Q: What does HSE06 give for Ge4S2SeTe (Cm)?
A: The theoretical E_gap is 0.55 eV.